{"compound": "Ga4AlSb5", "space_group": "I-4m2", "method": "AM05", "remark": "doubtful: the gap is so narrow that the bands may be inverted", "hole effective mass (harmonic mean over directions) [m_e]": 0.041}
{"compound": "tetragonal MgIn2Te4", "space_group": "P-42m", "method": "r²SCAN", "hole effective mass (harmonic mean over directions) [m_e]": 0.357}
{"compound": "rhombohedral Cs3AuSeS", "space_group": "R3c", "method": "HLE16", "hole effective mass (harmonic mean over directions) [m_e]": 3.526}
{"compound": "orthorhombic K2OsO2Br2Cl2", "space_group": "Fmmm", "method": "r²SCAN+D3(BJ)-ATM", "remark": "doubtful", "hole effective mass (harmonic mean over directions) [m_e]": 1.950}
{"compound": "orthorhombic Li2H4O2BrI", "space_group": "Pmm2", "method": "PBEsol", "remark": "doubtful", "hole effective mass (harmonic mean over directions) [m_e]": 0.743}
{"compound": "monoclinic Tl2ZrCl4I2", "space_group": "C2/m", "method": "WC", "hole effective mass (harmonic mean over directions) [m_e]": 0.745}
{"compound": "orthorhombic In2Ga3BP6", "space_group": "Pmm2", "method": "r²SCAN", "hole effective mass (harmonic mean over directions) [m_e]": 0.254}
{"compound": "In5P4As", "space_group": "I-4", "method": "TASK", "hole effective mass (harmonic mean over directions) [m_e]": 0.192}
{"compound": "tetragonal CdAt2", "space_group": "I-42d", "method": "mTASK", "hole effective mass (harmonic mean over directions) [m_e]": 0.754}
{"compound": "rhombohedral PbHgZn2S4", "space_group": "R3m", "method": "LDA", "hole effective mass (harmonic mean over directions) [m_e]": 0.494}
{"compound": "CdTiTeO6", "space_group": "P312", "method": "mTASK", "remark": "doubtful", "hole effective mass (harmonic mean over directions) [m_e]": 1.620}
{"compound": "Cs2TlTaSe4", "space_group": "I-42m", "method": "PBEsol", "remark": "doubtful", "hole effective mass (harmonic mean over directions) [m_e]": 1.258}
{"compound": "monoclinic GaAlB2As3P", "space_group": "Pm", "method": "r²SCAN", "hole effective mass (harmonic mean over directions) [m_e]": 0.218, "max. Γ phonon freq. (computed cell) [1/cm]": 677.5, "energy of mixing ΔE_mix (reference states: GaAlB2P4 and GaAlB2As4, both in space group Pm) [meV atom⁻¹]": -29.25}
{"compound": "orthorhombic HgCd3S2Se2", "space_group": "Pmm2", "method": "r²SCAN", "hole effective mass (harmonic mean over directions) [m_e]": 0.242}
{"compound": "tetragonal MgZnSi2P4", "space_group": "I-4", "method": "PBEsol", "hole effective mass (harmonic mean over directions) [m_e]": 0.304, "isotropic shear modulus μ (Hill approximation) [GPa]": 41.66, "aggregate Young's modulus Y (VRH) [GPa]": 107.2, "second-order elastic constant C11 [GPa]": 125.6, "second-order elastic constant C12 [GPa]": 60.57, "second-order elastic constant C13 [GPa]": 67.15}
{"compound": "MgAg2GeS4", "space_group": "I-42m", "method": "r²SCAN", "hole effective mass (harmonic mean over directions) [m_e]": 0.529}
{"compound": "tetragonal Cs2AsOF5", "space_group": "I4mm", "method": "r²SCAN+D3(BJ)-ATM", "remark": "doubtful", "hole effective mass (harmonic mean over directions) [m_e]": 3.336}
{"compound": "monoclinic LaCuSnS3", "space_group": "P21/m", "method": "r²SCAN", "remark": "doubtful: it relaxed to a cell whose proportions differ from the given one's by over 8%", "hole effective mass (harmonic mean over directions) [m_e]": 0.786, "isotropic shear modulus μ (Hill approximation) [GPa]": 16.35, "aggregate Young's modulus Y (VRH) [GPa]": 42.56, "Poisson's ratio (Hill)": 0.302, "longitudinal sound velocity vl (polycrystalline) [km s⁻¹]": 3.514}
{"compound": "orthorhombic Cu6SnWSe4S4", "space_group": "Imm2", "method": "r²SCAN", "hole effective mass (harmonic mean over directions) [m_e]": 0.378, "max. Γ phonon freq. (computed cell) [1/cm]": 426.7, "energy of mixing ΔE_mix (reference states: Cu6SnWSe8 and Cu6SnWS8, both in space group F-43m) [meV atom⁻¹]": 2.323}
{"compound": "orthorhombic Zn2Al2O5", "space_group": "Ima2", "method": "r²SCAN", "remark": "doubtful", "hole effective mass (harmonic mean over directions) [m_e]": 1.869}
{"compound": "orthorhombic Ga5Sb3Se3", "space_group": "Pmm2", "method": "HLE17", "hole effective mass (harmonic mean over directions) [m_e]": 0.145}
{"compound": "Sr3La3P3TeSe2", "space_group": "Cm", "method": "r²SCAN", "hole effective mass (harmonic mean over directions) [m_e]": 0.730, "max. Γ phonon freq. (computed cell) [1/cm]": 256.9, "energy of mixing ΔE_mix (reference states: SrLaPSe and SrLaPTe, both in space group R3m) [meV atom⁻¹]": 8.767}
{"compound": "tetragonal RbNaSe", "space_group": "P4/nmm", "method": "PBEsol", "hole effective mass (harmonic mean over directions) [m_e]": 1.117, "isotropic shear modulus μ (Hill approximation) [GPa]": 11.19, "aggregate Young's modulus Y (VRH) [GPa]": 28.52, "second-order elastic constant C11 [GPa]": 39.45, "second-order elastic constant C12 [GPa]": 7.02}
{"compound": "Na2CuAsS4", "space_group": "I-42m", "method": "PBEsol", "hole effective mass (harmonic mean over directions) [m_e]": 1.711}
{"compound": "tetragonal NaMgBN2", "space_group": "I-4m2", "method": "PBEsol", "hole effective mass (harmonic mean over directions) [m_e]": 1.422, "isotropic shear modulus μ (Hill approximation) [GPa]": 14.12, "aggregate Young's modulus Y (VRH) [GPa]": 39.74, "second-order elastic constant C11 [GPa]": 83.61, "second-order elastic constant C12 [GPa]": 74.15}
{"compound": "monoclinic In2Ga2BNP4", "space_group": "Cm", "method": "r²SCAN", "hole effective mass (harmonic mean over directions) [m_e]": 0.221, "energy of mixing ΔE_mix (reference states: Ga4BNP4 and In4BNP4, both in space group Cm) [meV atom⁻¹]": 39.45}
{"compound": "cubic LiTaOsGe", "space_group": "F-43m", "method": "WC", "hole effective mass (harmonic mean over directions) [m_e]": 0.485, "isotropic shear modulus μ (Hill approximation) [GPa]": 88.31, "aggregate Young's modulus Y (VRH) [GPa]": 231.0, "second-order elastic constant C11 [GPa]": 266.5, "second-order elastic constant C12 [GPa]": 167.2}
{"compound": "orthorhombic Na2Al2PoTe3", "space_group": "Fmm2", "method": "PBEsol", "remark": "doubtful", "hole effective mass (harmonic mean over directions) [m_e]": 0.438}
{"compound": "tetragonal Pb4SnTe5", "space_group": "I4/mmm", "method": "BLYP", "hole effective mass (harmonic mean over directions) [m_e]": 0.199}
{"compound": "orthorhombic LiBiTi2O6", "space_group": "Pmm2", "method": "r²SCAN", "remark": "doubtful", "hole effective mass (harmonic mean over directions) [m_e]": 1.357}
{"compound": "tetragonal BeZn3S4", "space_group": "I-42m", "method": "TASK", "hole effective mass (harmonic mean over directions) [m_e]": 0.481}
{"compound": "Al2GeS", "space_group": "I-42d", "method": "LDA", "hole effective mass (harmonic mean over directions) [m_e]": 0.534, "isotropic shear modulus μ (Hill approximation) [GPa]": 35.91, "aggregate Young's modulus Y (VRH) [GPa]": 91.71, "second-order elastic constant C11 [GPa]": 96.93, "second-order elastic constant C12 [GPa]": 56.79}